DFT results

| compound | symmetry | system | functional | remark | result | lab value |
|---|---|---|---|---|---|---|
| AgCuFeF6 | C2/c | at 300 K | r2SCAN+U | - | lattice thermal conductivity 1.2 W/(m K); isotopically pure lattice thermal conductivity 1.2 W/(m K); lattice thermal conductivity in 100 nm grains 1.1 W/(m K); lattice thermal diffusivity 0.45 mm²/s; isochoric heat capacity 2.60 MJ/(m³ K); heat capacity weighted anharmonic linewidth percent of frequency 5.9 | - |
| CaLa2S4 | I-42d | for T = 300 K | r²SCAN | - | lattice thermal conductivity 1.7 W/(m K); isotopically pure lattice thermal conductivity 1.7 W/(m K); lattice thermal conductivity in 100 nm grains 1.3 W/(m K); lattice thermal diffusivity 1.0 mm²/s; isochoric heat capacity 1.65 MJ/(m³ K); heat capacity weighted anharmonic linewidth percent of frequency 2.5 | CaLa2S4 (cubic Th3P4 type, I-43d): thermal conductivity 1.68 W/(m K) (ceramic) |
| CoFeO(PO4) | Pnma | for T = 600 K | r2SCAN+U | - | lattice thermal conductivity 2.1 W/(m K); isotopically pure lattice thermal conductivity 2.1 W/(m K); lattice thermal conductivity in 100 nm grains 1.8 W/(m K); lattice thermal diffusivity 0.61 mm²/s; isochoric heat capacity 3.34 MJ/(m³ K); heat capacity weighted anharmonic linewidth percent of frequency 5.4 | - |
| CoTeO4 | P2_1/c | for T = 300 K | r2SCAN+U | - | lattice thermal conductivity 17 W/(m K); isotopically pure lattice thermal conductivity 17 W/(m K); lattice thermal conductivity in 100 nm grains 10 W/(m K); lattice thermal diffusivity 6.1 mm²/s; isochoric heat capacity 2.74 MJ/(m³ K); heat capacity weighted anharmonic linewidth percent of frequency 1.0 | - |
| Ca3Al3SbSi2O14 | P321 | for T = 300 K | r²SCAN | - | lattice thermal conductivity 1.9 W/(m K); isotopically pure lattice thermal conductivity 1.9 W/(m K); lattice thermal conductivity in 100 nm grains 1.8 W/(m K); lattice thermal diffusivity 0.80 mm²/s; isochoric heat capacity 2.38 MJ/(m³ K); heat capacity weighted anharmonic linewidth percent of frequency 3.8 | - |
| BaPd2O3 | I4_1/amd | for T = 300 K | r²SCAN | - | lattice thermal conductivity 3.6 W/(m K); isotopically pure lattice thermal conductivity 3.7 W/(m K); lattice thermal conductivity in 100 nm grains 2.7 W/(m K); lattice thermal diffusivity 1.7 mm²/s; isochoric heat capacity 2.14 MJ/(m³ K); heat capacity weighted anharmonic linewidth percent of frequency 4.2 | - |
| Nb3B2 | P4/mbm | at 600 K | r²SCAN | metallic, and in good metals electrons carry most of the heat; by r2SCAN, their part is 83 W/(m K) at 300 K; the lattice part leaves out scattering by electrons, so may be too high | lattice thermal conductivity (a) 58 W/(m K); lattice thermal conductivity (b) 58 W/(m K); lattice thermal conductivity (c) 68 W/(m K) | - |
| DyTaO4 | C2/c | for T = 600 K | r²SCAN | - | lattice thermal conductivity (a) 3.6 W/(m K); lattice thermal conductivity (b) 2.5 W/(m K); lattice thermal conductivity (c) 3.5 W/(m K) | - |